Calculated properties

a free-standing (-111) film of 5 cation layers cut from monoclinic (P21/c) Hf0.5Zr0.5O2, Hf and Zr in alternate planes, at +1.5% biaxial strain, bare | r²SCAN+rVV10 (remark: not checked against measurements) | spacing between cation layers 1 and 2 (counted from the surface, mean of both faces): 3.131 Å | spacing between cation layers 2 and 3 (counted from the surface, mean of both faces): 3.119 Å
freestanding (01-12)-oriented α-Al2O3 (corundum structure, R-3c) film 8 cation layers thick, indexed on a 4.8 × 4.8 × 13.0 Å cell, at +2% biaxial strain, bare | r²SCAN+rVV10 (remark: not checked against measurements) | spacing between cation layers 1 and 2 (counted from the surface, mean of both faces): 1.231 Å | spacing between cation layers 2 and 3 (counted from the surface, mean of both faces): 2.120 Å | spacing between cation layers 3 and 4 (counted from the surface, mean of both faces): 1.352 Å | spacing between cation layers 4 and 5 (counted from the surface, mean of both faces): 2.061 Å
freestanding rutile-type TiO2 (P42/mnm) nanosheet with (100) faces and a thickness of 6 cation layers, in-plane lattice relaxed, with areas as cut, bare | r²SCAN+rVV10 (remark: not checked against measurements) | spacing between cation layers 1 and 2 (counted from the surface, mean of both faces): 2.214 Å | spacing between cation layers 2 and 3 (counted from the surface, mean of both faces): 2.318 Å | spacing between cation layers 3 and 4 (counted from the surface, mean of both faces): 2.240 Å
free-standing (211) slab of antipolar orthorhombic (Pbca) HfO2 with 5 cation layers, indexed on a 10.0 × 5.2 × 5.0 Å cell, with 4 H2O taken up on each face per 89 Å² cell | r²SCAN+rVV10 (remark: not checked against measurements; sensitive to the arrangement of H) | spacing between cation layers 1 and 2 (counted from the face with the higher vacuum level): 2.949 Å | spacing between cation layers 2 and 3 (counted from the face with the higher vacuum level): 2.934 Å | spacing between cation layers 3 and 4 (counted from the face with the higher vacuum level): 2.937 Å | spacing between cation layers 4 and 5 (counted from the face with the higher vacuum level): 2.925 Å
unsupported 6-cation-layer (001) slab cleaved from ferroelectric o-ZrO2 (Pca21), polar axis c, with 1 × (O replaced by 2 F) on each face per 27 Å² cell, faces named by its polarization as cut | r²SCAN+rVV10 (remark: not checked against measurements; the film left that phase as it relaxed, and what it became depends on the search) | spacing between cation layers 1 and 2 (counted from the polarization's positive face): 2.653 Å | spacing between cation layers 2 and 3 (counted from the polarization's positive face): 2.632 Å | spacing between cation layers 3 and 4 (counted from the polarization's positive face): 2.633 Å | spacing between cation layers 4 and 5 (counted from the polarization's positive face): 2.632 Å | spacing between cation layers 5 and 6 (counted from the polarization's positive face): 2.653 Å
freestanding (111) film of cubic-phase CeO2 (fluorite, space group Fm-3m) with a thickness of 5 cation layers, with 1 H2O taken up on each face per 51 Å² cell | r²SCAN+rVV10 (remark: not checked against measurements) | spacing between cation layers 1 and 2 (counted from the surface, mean of both faces): 3.117 Å | spacing between cation layers 2 and 3 (counted from the surface, mean of both faces): 3.136 Å
free-standing rock-salt (Fm-3m) AlN(100) slab with 12 cation layers, bare | r²SCAN+rVV10 (remark: not checked against measurements) | spacing between cation layers 1 and 2 (counted from the surface, mean of both faces): 1.980 Å | spacing between cation layers 2 and 3 (counted from the surface, mean of both faces): 2.024 Å | spacing between cation layers 3 and 4 (counted from the surface, mean of both faces): 2.014 Å | spacing between cation layers 4 and 5 (counted from the surface, mean of both faces): 2.016 Å | spacing between cation layers 5 and 6 (counted from the surface, mean of both faces): 2.016 Å | spacing between cation layers 6 and 7 (counted from the surface, mean of both faces): 2.016 Å